Simulation summary

LAK on r2SCAN geometries run on low-density amorphous structure of InGaZnO4 at 4.75 grams per cubic centimetre, O atom (bonded to 2 In, 1 Ga and 1 Zn; 2.94 Å from the defect) at an O vacancy (charge 0; the missing O was bonded to 2 In and 1 Zn; nearest metals In at 1.8 Å, Zn at 2.2 Å, In at 2.5 Å, Ga at 3.3 Å and In at 3.6 Å) (remark: such values missed their lab check; a learned potential made the glass; includes a lasting rearrangement of the glass) finished: electric quadrupole coupling constant C_Q of the O-17 nucleus = 2.82 MHz